Calculated properties

| crystal | case | method | remark | core-level Ga 2p binding-energy shift (relative to its element's mean in the defect-free film) [eV] |
|---|---|---|---|---|
| InGaZnO$_{4}$ in the amorphous phase | Ga atom (neighbours O at 1.90, 1.94, 2.02 and 2.15 Å; H at 1.56 Å; nearest metal Ga at 2.95 Å; 1.56 Å from the defect) at an O vacancy holding one H (charge -1; as H on metal; the missing O was bonded to 2 Ga and 1 Zn; nearest metals Ga at 1.9 Å, Zn at 2.5 Å, Ga at 2.9 Å, Ga at 3.1 Å and In at 3.6 Å) | LAK ΔSCF on r²SCAN geometries | not checked against measurements; a learned potential made the glass; metals trap two of the electrons, and in HSE06 such forms are almost never as stable as charge +1; includes a lasting rearrangement of the glass; without the cell's charged background, about 0.2 eV higher per unit of positive charge | -0.17 |